First-principles data

Compound & Space group & Case & Functional & Remark & ¹⁷O A-tensor eigenvalue of smallest magnitude [MHz] & Principal component of A(¹⁷O) with the second-largest magnitude [MHz] & ¹⁷O A-tensor eigenvalue of largest magnitude [MHz] & Core-polarisation term of the isotropic ¹⁷O HFCC [MHz] \\
\hline
α-Al2O3 & R-3c & Mg on Al's site next to Zr on Al's site, charge +1, spin 1/2, about C1 symmetry, nucleus: O with 3 Al at 1.86 to 1.95 Å and 1 Mg at 2.10 Å, 2.71 Å from the atom with the most spin & HSE06 & - & 1.03 & 1.08 & -10.7 & 3.02 \\
monoclinic HfO2 & P21/c & S on O's site next to Ta on Hf's site, charge -1, spin 1, on the O site with 3 Hf at a mean 2.08 Å, about C1 symmetry, nucleus: O with 3 Hf at 2.12 to 2.24 Å and 1 Ta at 2.24 Å, 2.24 Å from the atom with the most spin & HSE06 & - & 1.47 & -2.58 & 5.00 & 1.25 \\
monoclinic ZrO2 & P21/c & Cl on O's site next to Sc on Zr's site, charge +1, spin 1/2, on the O site with 3 Zr at a mean 2.09 Å, about C1 symmetry, nucleus: O with 3 Zr at 2.04 to 2.17 Å, 2.65 Å from the atom with the most spin & HSE06 & this charge is never the stable one & -0.54 & -0.84 & -26.0 & 7.03 \\